compound  space group  case  functional  remark  result
ordered PbS0.5Te0.5  R3m  (11-20)-oriented surface, 8.5 Å film  MACE-MPA-0 (machine-learned potential)  -  surface formation energy 0.21 J/m2
NaAl11N12  P1  middle pair  SOGGA  doubtful: the cells may be in different spin or electronic states, so their differences needn't come from the stated change  cell spin magnetic moment 0.002 Bohr magnetons; maximum atom-resolved spin moment 0.000 Bohr magnetons